Calculated properties

According to r2SCAN, Sr2Y2Cu2O7 (space group Ima2) has a mh* along b of 0.38 m₀ and a mh* along c of 0.43 m₀.
At the r2SCAN level, ZrTi₂Pd₄As₄ (space group Pm, monoclinic) shows a C44 of 56.5 GPa, a C55 of 54.1 GPa, a C66 of 67.5 GPa, a C15 of 3.1 GPa, a C25 of -1.6 GPa and a C35 of 5.7 GPa.
According to r2SCAN, Mg₂Pd₃Ag (space group P3̄m1, trigonal) has an average QTAIM charge of Mg of 1.59 e, an average QTAIM charge of Pd of -1.00 e and an average QTAIM charge of Ag of -0.18 e.
According to r2SCAN, Ru₄Rh₂Pt₃ (space group C2/m, monoclinic) has a resistivity × MFP, worst axis of 8.26 ×10⁻¹⁶ Ω m².
At the r2SCAN level, ZrRuAl₂ (space group P4/mmm, tetragonal) shows a bulk modulus K of 147 GPa.
According to r2SCAN, Th7Fe3 (space group P63mc) has an average QTAIM charge of Th of 0.60 e and an average QTAIM charge of Fe of -1.41 e.
At the r2SCAN+rVV10 level, CrSnTe3 (space group P21/m) shows a 3d orbital population per Cr atom (occupied states) of 4.8, a band center ε_3d − EF of occupied Cr states of -2.02 eV, a 5s orbital population per Sn atom (occupied states) of 1.7, a band center ε_5s − EF of occupied Sn states of -6.62 eV, a 5p orbital population per Sn atom (occupied states) of 2.2 and a 5s orbital population per Te atom (occupied states) of 1.8.
According to r2SCAN, Sr₂IrO₅ (space group Pnma, orthorhombic) has an average iridium spin moment with its induced spin polarisation included of 2.78 Bohr magnetons.
According to r2SCAN+rVV10, BaYAuTe₃ (space group Cmcm, orthorhombic) has a main component Vzz of the EFG tensor at Ba of -1.84 ×10²¹ V/m², a ηQ(Ba) of 0.21, a Ba quadrupolar coupling constant CQ (absolute value) of 10.5 MHz, a position of the highest-frequency peak in the barium NQR spectrum of 5.29 MHz, a main component Vzz of the EFG tensor at Y of -2.18 ×10²¹ V/m² and a ηQ(Y) of 0.99.
According to r2SCAN, GdSc₃(BO₃)₄ (space group P1̄, triclinic) has a theoretical band gap Eg of 4.63 eV.
According to r2SCAN, Ba₂Sr(BO₃)₂ (space group C2/m, monoclinic) has a Pugh's ratio B/G of 2.39, a longitudinal wave speed cL of 5.07 km s⁻¹, a transverse wave speed cT of 2.63 km s⁻¹, an average speed of sound of 2.94 km s⁻¹, a Debye temperature of 357 K and a minimum lattice thermal conductivity κ_min of 0.96 W m-1 K-1.
According to r2SCAN, NiRh₂Cu (space group I4̄m2, tetragonal) has a N(EF) of 1.18 per eV per atom.